Computed values

HSE06-D3(BJ)//r2SCAN+rVV10 gives the reaction PH2C(CH3)3(g) → PHC(CH3)3* + H* (dissociative adsorption; PHC(CH3)3 goes to the In atom and H to the As atom) at a threefold atom at the trench's edge and the dimer atom that it bears (bare In and bare As) on clean InAs(001) β2(2×4) (2.96 nm² slab cell) (remark: r2SCAN+rVV10 missed its lab check on barriers) an E_a from the adsorbed state of 1.36 eV, an E_TS relative to separated reactants of -0.02 eV and a reverse activation barrier E_a(rev) of 0.89 eV. detailed balance with unit sticking on RPBE//rev-vdW-DF2 gives atomic F on the mixed Hf/N-terminated HfN(100) surface (remark: the same calculation in rev-vdW-DF2 missed its lab check on binding energies) a log10 of the rate constant for desorption in s⁻¹ at 200 °C of -48.8, a log10 of the rate constant for desorption in s⁻¹ at 300 °C of -37.8 and a log10 of the rate constant for desorption in s⁻¹ at 400 °C of -30.0. RPBE on rescaled rev-vdW-DF2 geometries predicts that one silver atom incorporated on the ruthenium sublattice of RuAl at 4.2 Å below the Al/Ru-terminated (110) face (remark: the same calculation in rev-vdW-DF2 missed its lab check on pure metals) has a substitutional energy of Ag at the Ru site (μ_Ag and μ_Ru from the pure solids) of 0.74 eV. transition-state theory with Eckart tunneling on r2SCAN-D4//ωB97X-D3(BJ) (ωB97X-V for some structures) predicts that the gas-phase reaction Mo(MeCp)(CO)2(NO) + Si(NH2)4 → Mo(NHSi(NH2)3)(CO)2(NO) + MeCpH (second reactant: a molecular model of an amino group; surface modeled: silicon nitride; MeCpH: 1-methylcyclopentadiene) (remark: not checked against measurements; another of the model's groups binds in the highest saddle, which may lie too low) has a log10 of the bimolecular rate constant in cm³/(molecule·s) at 100 °C (high-pressure limit) of -26.6, a log10 of the bimolecular rate constant in cm³/(molecule·s) at 200 °C (high-pressure limit) of -24.4, a log10 of the bimolecular rate constant in cm³/(molecule·s) at 300 °C (high-pressure limit) of -23.0 and a log10 of the bimolecular rate constant in cm³/(molecule·s) at 400 °C (high-pressure limit) of -21.9. DD-r2SCAN gives a defect pair of a vacant Ga site and Cd substituting for Ga in hexagonal gallium(III) nitride (net magnetization 3 μB (q = -1), 2 μB (q = -2)) (remark: the spin is unsure; the pair isn't bound at some charges; such values missed their lab check) a vertical luminescence energy for conduction-band electron capture, initial defect charge -1 of 1.07 eV, a vertical photoionization energy for electron emission from charge state -2 of 2.25 eV, a vertical PL energy, valence band hole captured by the defect at q = -2 of 1.44 eV and a vertical valence-band-to-defect transition energy, initial charge -1 of 2.62 eV. r2SCAN+rVV10 predicts that the reaction O-H* + SiI4 → O-SiI3* + HI (first ligand exchange) on OH-covered a-SiO2 with 4.1 OH sites per nm² (periodic cell with a 1.45 nm² cross section) (remark: not checked against measurements; one patch of a glass that a learned potential made) has a binding energy of the reactant to the surface (negative if bound) of -0.79 eV, a reaction energy after byproduct desorption, relative to the separated reactants of -0.50 eV, a reaction energy ΔE at the best site sampled, with reactants and products at infinite separation of -0.79 eV, an energy of the adsorbed products relative to the separated reactants, prior to desorption of -0.78 eV and a ΔE_des (gaseous product) of 0.28 eV. r2SCAN+rVV10 gives C at the coincidence interface of Cu(111) with two sheets of 2H-MoS2 (most stable interstitial site, one solute atom per 1.04 nm², matched at 19:12 surface cells, rotated by 6.6°, MoS2 strained by -0.2% and -0.2%) (remark: not checked against measurements; an idealized interface, with no sites tried inside the MoS2) an energy of the segregated solute minus that of the solute on an interstitial site in bulk Cu of -0.23 eV. LAK on r2SCAN geometries gives an O atom (bonded to 3 In; 2.68 Å from the defect) at an O vacancy holding one H (charge -1; as H on metal; the missing O was bonded to 3 In; nearest metals In at 1.8 Å, In at 2.2 Å, In at 2.2 Å, In at 2.9 Å and In at 3.6 Å) in amorphous mixed oxide of indium, gallium and zinc in the atomic proportions 10:1:1 (remark: such values missed their lab check; a learned potential made the glass; it may ionize in a larger cell; metals trap two of the electrons, and in HSE06 such forms are almost never as stable as charge +1) an electric quadrupole coupling constant C_Q of the O-17 nucleus of -2.56 MHz. r2SCAN+rVV10 predicts that the ligand transfer F* + Zn(CH3)2 → CH3* + ZnF(CH3), which hands CH3 to a top Ga atom (originally bonded to 5 F) on five-coordinate site of GaF3(01-12) (lateral cell area of 2.01 nm²) has a C-Ga separation at the saddle point (bond formed in the reaction) of 2.64 angstrom, a Zn-F separation at the saddle point (bond formed in the reaction) of 3.04 angstrom, a Zn-C separation at the saddle point (bond broken in the reaction) of 1.95 angstrom and a lower bound on ν‡, the imaginary frequency at the saddle point of 63 cm⁻¹. r2SCAN on HSE06 geometries gives Al on Si's site next to Si on C's site in 4H-SiC (space group P63mc) (4H polytype, charge 0, spin 1/2, on the quasi-cubic site of C and the quasi-cubic site of Si, about C3v symmetry, nucleus: Si with 4 C at 1.87 to 1.92 Å, 4.73 Å from the atom with the most spin, mean of 3 alike) (remark: the isotropic part lacks core polarization) a ²⁹Si isotropic hf coupling (A_xx + A_yy + A_zz)/3 of -11.8 MHz and an axial spin-dipolar term b of the ²⁹Si A-tensor (A∥ = a_iso + 2b) of -2.59 MHz. rev-vdW-DF2 predicts that atomic Cl adsorbed on Si-terminated C54-TiSi2(111) precovered with 3.9 (Cp) per nm² (1.82 nm² cell) (remark: the surface itself rearranges; the layer has a lower arrangement that the search missed) has a net QTAIM charge on the adsorbate of -0.70 e, a work function change upon adsorption, ΔΦ of 0.01 eV and a top harmonic vibrational frequency of the adsorbed species of 236 cm⁻¹. rev-vdW-DF2 gives the surface reaction Si2H6(ads) + Cl(ads) → SiH3SiH2(ads) + HCl(ads) on Rh(211) bearing 5.6 preadsorbed Cl per nm² (simulation cell of 1.07 nm² in the surface plane) (remark: not checked against measurements; an adsorbed state may be short-lived; only a state on top of the layer, and a chemisorbed one may have been missed; it may split as it lands; a bond is so stretched that an adsorbate may be little more than its pieces) an energy of reaction with all species adsorbed separately of -1.51 eV. r2SCAN+rVV10 gives the ligand transfer O* + SiF4 → O-SiF3* + F*, which hands F to a top Hf atom (originally bonded to 6 O) on bare monoclinic HfO2(-111) (1.31 nm² cell) a product-state length of the new F-Hf bond of 1.93 angstrom and a product-state length of the new Si-O bond of 1.59 angstrom. HSE predicts that a defect pair of Mg substituting for Al and Hf substituting for Al in sapphire (aluminum oxide) (charge +1, spin 1/2, about C1 symmetry, nucleus: Al with 6 O at 1.85 to 1.95 Å, 3.28 Å from the atom with the most spin) (remark: the isotropic part lacks core polarization) has an aluminum-27 A-tensor principal value closest to zero of -7.79 MHz, a ²⁷Al principal hyperfine constant A_ii (middle in magnitude) of -9.47 MHz and a principal ²⁷Al hyperfine coupling of largest magnitude of -9.96 MHz. r2SCAN+rVV10 on rescaled rev-vdW-DF2 geometries predicts that N diffusion into the Mo(100) surface (θ_N = 5.0 nm⁻² (4 atoms/cell), least-bound adatom, IS: lowest on-surface minimum, FS: lowest subsurface minimum at depth ≤ 2.15 Å, rest of the adlayer still adsorbed) (remark: not checked against measurements) has an overall classical barrier height (ZPE excluded) of 2.62 eV. LAK on r2SCAN geometries predicts that a Ga atom (neighbours O at 1.79, 1.84 and 1.89 Å; nearest metal Zn at 2.78 Å; 1.64 Å from the defect) with the most spin in its sphere at an O vacancy holding one H (charge 0; as H on metal; the missing O was bonded to 1 In, 1 Ga and 2 Zn; nearest metals Ga at 1.6 Å, In at 2.0 Å, Zn at 2.6 Å, Zn at 2.7 Å and Zn at 2.7 Å) in amorphous In-Ga-Zn oxide (In:Ga:Zn = 5:1:6) (remark: not checked against measurements; a learned potential made the glass; it may ionize in a larger cell; the isotropic part lacks core polarization; this form is never the stable one in HSE06) has a ⁶⁹Ga isotropic hyperfine coupling constant of 1221 MHz, a gallium-69 principal hyperfine value of least magnitude of 1160 MHz, an intermediate-magnitude principal component of the gallium-69 hyperfine interaction of 1162 MHz and a ⁶⁹Ga hyperfine principal value (largest in magnitude) of 1341 MHz. r²SCAN gives interstitial Co diffusion in iridium monosilicide (space group Pnma, no. 62) (cell setting with b < a < c) a Q_B(Co, TS) from Bader charge analysis of -0.03 e, a local magnetic moment on Co in the transition state of 1.55 μB, a relaxation volume at the saddle point of 12.7 Å3, a shortest Co–Si separation in the transition-state geometry of 2.18 angstrom and a shortest Co–Ir separation in the transition-state geometry of 2.42 angstrom. RPBE//rev-vdW-DF2 predicts that the reaction Ir(CH2CHCHCH2)(Cp)* → Ir(CH2CHCHCH2)* + (Cp)* on Ir(111) precovered with 5.6 NH per nm² (simulation cell of 1.61 nm² in the surface plane) (remark: the layer rearranges into a lower form than its reference; the layer has a lower arrangement that the search missed; counts from the reactant's rearranged layer; the top may be too high, as its layer is in a higher form than the reactant's; the search may have missed a lower arrangement of the layer; DFT didn't follow the whole path; the reactant is unbound in this method, so this means little) has a barrier height from the adsorbed reactant to the transition state of 3.09 eV. HISS gives a defect pair of a vacant Ga site and N substituting for O in beta-gallium(III) oxide (with the Ga site 4-coordinated by O (⟨d⟩ = 1.84 Å) and the O site 3-coordinated by Ga (⟨d⟩ = 1.91 Å), net spin moment 1 μ_B at q = +3, 0 μ_B at q = +2, q = +2 metastable) (remark: one charge is never the lowest (negative U); the same atoms are lower as another defect; it has rearranged away from the named sites; the host also self-traps holes; such values missed their lab check) a vertical PL energy, valence band hole captured by the defect at q = +2 of 0.54 eV and a vertical valence-band-to-defect transition energy, initial charge +3 of 4.76 eV. LDA predicts that wurtzite-type Al0.75Sc0.25N containing Si at 6.25% of cation sites and charge-balancing cation vacancies at 2.08% of cation sites ((0001)-oriented film at +3% epitaxial strain, biaxial, one Al32Sc12Si3N48 special quasirandom structure, uniform switching through the hexagonal layered (h-BN-type) phase) (remark: not checked against measurements) has a polarization reversal barrier of 79.4 meV per formula unit, a ΔE(reversed − initial), same dopant site occupancy of 1.2 meV per formula unit and a spontaneous polarization P_s (half the switched charge along c) of 94.3 μC cm⁻². r²SCAN predicts that the (Ge)(O)(Si)Si dangling-bond center, with the DB on the central Si, near the SiO2/Si0.5Ge0.5(001) interface (Si0.5Ge0.5 coherently strained to Si) (0.7 Å into the Si0.5Ge0.5 from interface 2, total charge 0, reaction: Si-H + HF → Si-F + H2) (remark: one path at one site in one model; the products have a lower arrangement; not checked against measurements) has a backward barrier of 1.64 eV and an energy of reaction (final minus initial state) of -0.44 eV. optB88-vdW on rev-vdW-DF2 geometries gives an ordered monolayer of the thiol C4H10S (R-SH → RS* + ½ H2, R = butyl) on clean Ti(0001) (areal density 5.39 nm⁻², 2-molecule supercell) (remark: this kind of calculation missed its lab check; r2SCAN+rVV10's magnetism here may be an artefact; such changes were mostly too negative; noisy by about 0.05 eV; without spin, though the layer may be magnetic) a Φ_coated − Φ_uncoated of -2.07 eV. r²SCAN predicts that a self-supporting film (orientation (0001), thickness 1.28 nm) of tungsten carbide (space group P-6m2, no. 187) (9 atomic layers, W-terminated on both sides, ordered N adlayer of 6.8 atoms/nm² on the top surface, T = 300 K, transport along [1-100]) (remark: not checked against measurements) has a ballistic Landauer conductance per unit width at μ − E_F = -0.2 eV of 7.47 G₀/nm, a ballistic Landauer conductance per unit width at μ − E_F = -0.1 eV of 7.15 G₀/nm, a ballistic Landauer conductance per unit width at μ − E_F = +0.1 eV of 6.71 G₀/nm and a ballistic Landauer conductance per unit width at μ − E_F = +0.2 eV of 5.49 G₀/nm. PBEsol on HSE06 geometries predicts that W substituting for Ti in tetragonal STO (charge +1, spin 1/2, about C1 symmetry, nucleus: W with 6 O at 1.88 to 1.97 Å, part of the defect and with the most spin) (remark: transition-metal guests' couplings missed their lab check; much of the isotropic part may be the PAW potential's error; the PAW potential made test molecules' isotropic parts too large; some of the distortion may be the host's own; the orbital term is left out, and may be large; the isotropic part lacks core polarization) has a tungsten-183 isotropic HFCC of -38.5 MHz. PBEsol on r2SCAN geometries predicts that V at an Ta site in a-Ta4N (mean value over the sites sampled) (remark: not checked against measurements; a learned potential made the glass; sites were chosen for an easy hop of the host's atom) has a binding energy with an adjacent tantalum vacancy, positive when binding is favorable of -0.27 eV, an E_m (hop into adjacent Ta vacancy) of 0.88 eV and an activation energy of the vacancy hop relative to that of Ta itself (difference in barriers minus vacancy binding) of 0.41 eV. HSE06-D3(BJ)//r2SCAN+rVV10 gives the reaction Pb* + 2 F* + 2 HI(g) → Pb vacancy + PbI2(g) + 2 HF(g) at a top Pb atom (originally bonded to 7 F) on β-PbF2 (111) facet (lateral cell area of 1.35 nm²) (remark: r2SCAN+rVV10 missed its lab check on which materials etch; may include a rearrangement of the surface; the vacancy's form may be peculiar to r2SCAN+rVV10) an overall reaction energy per atom removed of 1.52 eV. ωB97M-V/C-PCM//B3LYP-D4 gives the aqueous cleavage of the Si-Ge bond of SiH(GeH3)(SiH3)-GeH3 (a cluster model of SiGe) by OH⁻ (3 further explicit waters, etchant at 1 mol/L, associative path) (remark: this method missed its lab check) a ΔG(separated reactants → reactant complex) at 25 °C of 38.0 kJ mol⁻¹, a Gibbs free energy of the first transition state (Si-O bond formation) relative to the separated reactants at 25 °C of 43.3 kJ mol⁻¹, a Gibbs free energy of the first intermediate (adduct) relative to the separated reactants at 25 °C of 15.4 kJ mol⁻¹, a relative free energy of the bond-cleaved second intermediate bearing a new group on its center (25 °C, sum of isolated reactants set to zero) of 16.8 kJ mol⁻¹, a ΔG(TS3, H transfer) vs. separated reactants at 25 °C of 23.3 kJ mol⁻¹ and a Gibbs free energy change from the separated reactants to the product complex at 25 °C of -44.3 kJ mol⁻¹. HSE06 on r2SCAN geometries predicts that an O atom (bonded to 2 In and 2 Zn; 3.04 Å from the defect) at an O vacancy (charge +2; the missing O was bonded to 2 In and 1 Zn; nearest metals Zn at 2.1 Å, In at 2.5 Å, In at 2.5 Å, Zn at 2.6 Å and In at 3.4 Å) in non-crystalline In-Zn oxide of metal composition In:Zn = 5:1 (remark: such values missed their lab check; a learned potential made the glass) has an electric quadrupole coupling constant C_Q of the O-17 nucleus of -3.39 MHz. LC-ωPBE-D3(BJ)/SMD//B3LYP-D4 predicts that the aqueous cleavage of the Si-O bond of Si(OH)3-OGe(OH)3 (a cluster model of SiGe's oxide) by two HF (3 additional explicit water molecules, 1 M preassociated etchant, associative pathway) (remark: this method missed its lab check; a lower path may exist) has an activation free energy at 25 °C (largest rise from the reactants or any earlier minimum) of 56.5 kJ mol⁻¹ and a log10(k_Eyring/s⁻¹) per bond at 25 °C with 1 mol/L pre-associated etchant of 2.9. HSE gives an Al vacancy near the pseudomorphic Al0.25Ga0.75N/GaN(0001) interface (6.1 Å into Al0.25Ga0.75N from interface 2, the N-polarity (000-1) surface of GaN adjoining Al0.25Ga0.75N, 4 N first neighbours) (remark: one site in one model) a spin-only total magnetic moment of the supercell, charge state -3 of 0.00 μB and a nearest N–N spacing across the vacancy for q = -3 of 3.50 angstrom. HSE gives an added Cl atom (bonded to 2 Zn at 2.28 to 2.51 Å with an angle of 106°; 3.7 Å into the amorphous InGaZnO4 from the interface) at an O vacancy with added 2 Cl (charge 0; 1.9 Å into the amorphous InGaZnO4 from the interface) in a stack of atomistic model 2 of the all-amorphous SiO2-on-InGaZnO4 stack (remark: one small model of the interface; includes a wider rearrangement of the stack) a ground-state IAO charge of Cl of -0.51 e. HSE predicts that a Hf atom (bonded to 5 O at 1.90 to 2.23 Å and 1 Ga at 2.96 Å; 1.9 Å from the defect's centre; 1.9 Å into the amorphous HfO2 from the interface at the Ga face (0001) of GaN) at an O vacancy (charge 0; 2.5 Å into the amorphous HfO2 from the interface at the Ga face (0001) of GaN) in a stack of HfO2 on GaN(0001) (remark: one small model of the interface; atoms move off their sites) has a ground-state IAO charge of Hf of 1.49 e.